DFT results

Na15Zr8O24F [Cm, monoclinic] was studied in HSE06, where its net magnetic moment μ equals 0.00 μB per atom.
TaC [P63/mmc, hexagonal] (no spin) was studied in r2SCAN, where its elastic shear modulus equals 215 GPa and its Young's modulus equals 530 GPa. Experimentally, TaC (B1, Fm-3m) has a shear modulus of 220 GPa (300 K). Experimentally, TaC (Fm-3m) has a Young's modulus of 560 GPa.